1. Al₂As₃B₂N in Amm2, on the lattice of Ga2B2NAs3: GGA-PBEsol calculated E_gap 0.00 eV
2. Sb2AsTe in C2/m: r²SCAN ΔHf 0.10 eV/atom
3. CoGeRuZr in P4₂/mmc: r²SCAN cell volume per atom 14.7 A^3/atom
4. Ba₂SnTe₅ in Cm: r²SCAN lattice parameter a 8.930 Å, length of lattice vector b 11.71 Å, unit cell dimension c 7.451 Å, ρ 5.422 g/cm³, average nearest-neighbor distance ⟨dNN⟩ 3.002 Å, cell angle beta (conventional cell) 125.8 °; vs measured: Ba2SnTe5 (monoclinic): density = 5.845 g/cm³ (calculated from lattice parameters, X-ray)
5. Br₃TlYb in Pm3̄m: WC Voigt–Reuss–Hill shear modulus 9.48 GPa, E_Hill 24.88 GPa, elastic modulus C11 58.86 GPa, elastic modulus C12 3.64 GPa, elastic modulus C44 3.72 GPa, ν_VRH 0.312
6. rock-salt BaS in Fm-3m, +1.6% biaxial strain in the (111) plane: GW (G0W0 from HSE06) calculated E_gap 3.86 eV; vs measured: unstrained BaS (Fm-3m): band gap = 4.0 eV
7. Hf₅N₃Tl₂ in R3̄m: GGA-PBEsol density of states N(E) averaged over approximately EF ± 0.2 eV 0.386 states/eV per atom
8. KNbSe₂ in P6₃/mmc: HSE06 calculated E_gap 1.19 eV
9. MoS₂Se₂Ta, nanosheet: GGA-PBEsol (remark: doubtful) electron work function 5.84 eV
10. As₄Ga₂Sr₃ in C2/m, -0.5% uniaxial strain along [010]: r²SCAN density of states N(E) averaged over approximately EF ± 0.2 eV 0.053 states/eV per atom, strain energy per atom 0.212 meV per atom, stress along the uniaxial loading direction (positive for tension) -0.349 GPa
11. SrPb5Te6 in C2/m: MS1 conduction-band effective mass 0.16 m₀
12. Ge₈PdPt₃ in Pm3̄m: TM RI at 193 nm 1.318, 193 nm extinction coefficient 2.806